Simulation summary

When NbW$_5$ (Cmmm) (under 3 GPa pressure) is calculated with DFT-PBE, the mean density of states in a window of roughly ±0.2 eV centred on E$_F$ is 0.412 states/eV per atom.
When palladium (Fm-3m) is calculated with rSCAN, the mean density of states in a window of roughly ±0.2 eV centred on E$_F$ is 2.065 states/eV per atom and the Fermi-surface average of v$_F$ is 2.924 10⁵ m/s.
When Ti$_3$Al$_5$ (Pmmm) (+3% (001) biaxial strain) is calculated with DFT-r2SCAN, the mean density of states in a window of roughly ±0.2 eV centred on E$_F$ is 0.546 states/eV per atom, the total energy per atom referenced to zero strain is 18.25 meV per atom and the avg. in-plane stress (+ = tension) is 5.968 GPa.
When ruthenium tetraboride (Pnnm) (keeping the FeB$_4$ lattice) is calculated with WC, the mean density of states in a window of roughly ±0.2 eV centred on E$_F$ is 0.236 states/eV per atom.
When MnPbF$_6$ (P4/mmm) is calculated with LDA+U, the mean density of states in a window of roughly ±0.2 eV centred on E$_F$ is 0.138 states/eV per atom, the spin polarization around the Fermi energy is 36.47 % and the largest atomic spin magnetic moment is 3.809 Bohr magnetons.
We ran DFT-PBEsol on Sc3NTe3 (P-62m) and found that its mean density of states in a window of roughly ±0.2 eV centred on E$_F$ is 0.120 states/eV per atom.
We ran DFT-PBE on PtPd$_2$NiGe$_4$ (Pm) (+0.5% (001) biaxial strain) and found that its mean density of states in a window of roughly ±0.2 eV centred on E$_F$ is 0.315 states/eV per atom, its total energy per atom referenced to zero strain is 0.425 meV per atom and its avg. in-plane stress (+ = tension) is 0.856 GPa.
We ran WC on RuTaO$_4$ (Cmmm) and found that its mean density of states in a window of roughly ±0.2 eV centred on E$_F$ is 0.640 states/eV per atom, its spin polarization around the Fermi energy is -20.33 % and its largest atomic spin magnetic moment is 0.222 Bohr magnetons.